Computed values

We ran r²SCAN on Pt2GaSi(001) [P2_1/m] and found that its surface energy per unit area is 1.4 J/m^2.
When the (001) surface of ScTiW2 [P4/nmm] is calculated with r²SCAN, the vacuum work function is 3.6 eV.
When the (211) surface of Pt2In2O7 [Fd-3m] is calculated with r²SCAN (remark: may be polar), the surface energy per unit area is 2.2 J/m^2.
When Mg26O25 [Pmmm] is calculated with r²SCAN, the volume per atom is 11 Å³/atom.
We ran the study of a defect (r2SCAN+rVV10, against HSE06's band edges) on the point defect H_i in ordered AlSb0.5As0.5 [R3m] and found that its E_form (mid-gap Fermi level, growth conditions favoring the defect) is 1.53 eV.
When HfGa2Al [I4/mmm] is calculated with r²SCAN, the formation enthalpy is -0.4 eV/atom.
We ran rev-vdW-DF2 on AuC12F23 [P1] (spin-unpolarized) and found that its volume per atom is 14 Å³/atom.
We ran HSE on K3Dy(AsO4)2 [P-3m1] and found that its crystal density is 4.07 g/cm³ and its formation energy ΔEcp relative to the most competing phases is 11 meV atom⁻¹.